Computed values

| Formula | Space group | Functional | Result |
|---|---|---|---|
| BiCO2I3 | #99 | r2SCAN with spin-orbit coupling | r2SCAN+SOC band gap 0.19 eV; r2SCAN topological gap 0.00 eV |
| Ba2PdO2Cl2 | #139 | r2SCAN with spin-orbit coupling | r2SCAN+SOC band gap 0.00 eV |
| RhTeCl | #59 | r2SCAN with spin-orbit coupling | r2SCAN+SOC band gap 0.00 eV; r2SCAN topological gap 0.00 eV |
| AcP | Fm-3m | r2SCAN with spin-orbit coupling | r2SCAN+SOC band gap 0.27 eV; r2SCAN topological gap 0.00 eV |
| TlAg2InTe4 | #121 | r2SCAN with spin-orbit coupling | r2SCAN+SOC band gap 0.00 eV; r2SCAN topological gap 0.00 eV |
| RbNa2Au3Bi2 | R-3m | r2SCAN with spin-orbit coupling | r2SCAN+SOC band gap 0.00 eV |
| Cd3Po2S | #44 | r2SCAN with spin-orbit coupling | r2SCAN+SOC band gap 0.12 eV; r2SCAN topological gap 0.12 eV |
| hafnium silicon telluride | #164 | r2SCAN with spin-orbit coupling | r2SCAN+SOC band gap 0.00 eV; r2SCAN topological gap 0.00 eV |
| NbNiTl | F-43m | r2SCAN with spin-orbit coupling | r2SCAN+SOC band gap 0.06 eV |
| PbSb2Te4 | R-3m | r2SCAN with spin-orbit coupling | r2SCAN+SOC band gap 0.21 eV; r2SCAN topological gap 0.21 eV |
| PbP | #164 | r2SCAN with spin-orbit coupling | r2SCAN+SOC band gap 0.09 eV |
| Sr2AuBi | #139 | r2SCAN with spin-orbit coupling | r2SCAN+SOC band gap 0.00 eV; r2SCAN topological gap 0.00 eV |
| AgAsSe | R-3m | r2SCAN with spin-orbit coupling | r2SCAN+SOC band gap 0.00 eV; r2SCAN topological gap 0.00 eV |
| WMoS4 | #8 | r2SCAN with spin-orbit coupling | r2SCAN+SOC band gap 0.00 eV; r2SCAN topological gap 0.00 eV |
| FrHgSb | #194 | r2SCAN with spin-orbit coupling | r2SCAN+SOC band gap 0.29 eV |
| BiGeI | R-3m | r2SCAN with spin-orbit coupling | r2SCAN+SOC band gap 0.00 eV |